formula, symmetry, system, functional, remark, result
β-silicon nitride, -, "Fe_i defect, lowest-energy structure taken separately for each charge", hybrid DFT (HSE06), not checked against measurements, (+2/+1) defect level above the top of the valence band 1.45 eV; rate of change with pressure of ET − EV for the (+2/+1) level -2 meV/GPa; d[EC − ε(+2/+1)]/dP 16 meV/GPa
InAlP2, P-4m2, Be on In's site, DD-RSH-CAM + a hydrogenic model with r²SCAN's band mass, this method missed its lab check, (0/-1) defect level above the top of the valence band 0.06 eV; (0/-1) defect level below the bottom of the conduction band 2.32 eV
hafnium silicate, "I41/amd, No. 141", "V_Hf-Si_Hf complex, lowest-energy structure taken separately for each charge", DFT (r2SCAN), not checked against measurements, (0/-1) defect level above the top of the valence band 0.48 eV; rate of change with pressure of ET − EV for the (0/-1) level 7 meV/GPa; d[EC − ε(0/-1)]/dP 18 meV/GPa
BiSbTe3, P2/m, "C on Sb's site, an ordered alloy", DD-RSH-CAM, "an unsure finite-size correction; spin-orbit coupling matters here, and is left out; a charge may not be stable; this method missed its lab check", (+1/0) defect level above the top of the valence band 0.17 eV; (+1/0) defect level below the bottom of the conduction band 0.30 eV; (0/-1) defect level above the top of the valence band 0.31 eV; (0/-1) defect level below the bottom of the conduction band 0.16 eV
ordered Mg0.75Cd0.25Te, "P-43m, No. 215", "Ag_Mg defect, ordered alloy", DD-RSH-CAM, "spin-orbit coupling matters here, and is left out; less sure for a partly filled d or f shell; this method missed its lab check", (+1/0) defect level above the top of the valence band 0.37 eV; (+1/0) defect level below the bottom of the conduction band 2.99 eV; (0/-1) defect level above the top of the valence band 0.73 eV; (0/-1) defect level below the bottom of the conduction band 2.63 eV
diamond cubic Si, Fd-3m, "C on Si's site next to interstitial Co, in its lowest form at each charge", DFT (r2SCAN), the pair may not be bound; one charge would lose its carrier to a band, (+1/0) defect level above the top of the valence band -0.02 eV; rate of change with pressure of ET − EV for the (+1/0) level -23 meV/GPa; d[EC − ε(+1/0)]/dP 5 meV/GPa
zinc-blende GaAs, F-43m, "O on As's site next to a vacancy of As, net spin 1 μB at charge +1 and 0 μB at charge 0, in a metastable form at charge +1", DD-r²SCAN, one charge is never the lowest (negative U), (+1/0) defect level above the top of the valence band 0.39 eV; (+1/0) defect level below the bottom of the conduction band 0.95 eV
carbon, "Fd-3m, No. 227", "Co_C defect, overall spin moment 2 μB when the defect charge is -1, 3 μB when it is -2", HISS, this method missed its lab check, (-1/-2) defect level above the top of the valence band 4.81 eV; (-1/-2) defect level below the bottom of the conduction band 1.21 eV
monoclinic zirconium dioxide, "P21/c, No. 14", "O_i defect, overall spin moment 0 μB when the defect charge is +2, 1 μB when it is +1", HISS, one charge is never the lowest (negative U); this method missed its lab check, (+2/+1) defect level above the top of the valence band 1.55 eV; (+2/+1) defect level below the bottom of the conduction band 4.59 eV
Al7BN8, Cm, "Co on B's site, an ordered alloy", DD-RSH-CAM, less sure for a partly filled d or f shell; this method missed its lab check, (0/-1) defect level above the top of the valence band 1.95 eV; (0/-1) defect level below the bottom of the conduction band 3.95 eV
bixbyite indium(III) oxide, -, "N_i defect, total magnetic moment 1 μB for q = +4 and 0 μB for q = +3, metastable configuration at q = +3", DFT (r2SCAN), the same atoms are lower as another defect; one charge would lose its carrier to a band; the host itself traps this carrier about as well; this method missed its lab check, (+4/+3) defect level above the top of the valence band -0.40 eV; (+4/+3) defect level below the bottom of the conduction band 2.07 eV
C-type yttria, -, "N_O-Ca_Y complex, lowest-energy structure taken separately for each charge", DFT (r2SCAN), its two charges lie on unlike sites or axes; not checked against measurements, (+1/-1) defect level above the top of the valence band 1.30 eV; rate of change with pressure of ET − EV for the (+1/-1) level 6 meV/GPa; d[EC − ε(+1/-1)]/dP 21 meV/GPa